Computed values

Within HSE06 on r²SCAN geometries, an O atom (neighbours Ga at 1.82 Å (which has 3 O), Zn at 1.95 Å (4 O), In at 2.18 Å (6 O); 2.9 Å from the defect) at interstitial H (charge -1; as H on metal; nearest metals Ga at 1.6 Å, Ga at 2.3 Å, In at 2.5 Å, Ga at 3.0 Å and Ga at 3.2 Å) in amorphous InGaZnO4 (cooled at 270 K/ps) (remark: such values missed their lab check; a learned potential made the glass; usually not the lowest form at this charge) is found to have a ¹⁷O quadrupolar coupling constant C_Q of 6.30 MHz and an EFG asymmetry parameter η of 0.26.